DFT results

crystal	system	theory	remark	result
single As adatom on clean InAs(110)	-	PBEsol	not checked against measurements	atomic adsorption energy with respect to the isolated atom (negative means binding) -2.212 eV
the gas-phase addition RuO4 + HCHO → RuO2(HCOO)(OH)	-	PW6B95-D3(BJ)//ωB97X-D3(BJ)	not checked against measurements	reaction enthalpy ΔHr (298 K) -282.8 kJ/mol
gaseous GeH2(OH)2	name: dihydroxygermane	CCSD(T)//ωB97X-D3(BJ)	not checked against measurements	vertical IE 11.55 eV; IE_ad 10.78 eV
amorphous InGaZnO4 (cooled at 270 K/ps)	24 Zn atoms, defect-free, quenched sample 5	r2SCAN	not checked against measurements; a learned potential made the glass	mean initial-state 1s binding energy of the 21 Zn atoms bound to 4 O minus that of all Zn atoms 0.02 eV; mean initial-state 1s binding energy of the 3 Zn atoms bound to 5 O minus that of all Zn atoms -0.16 eV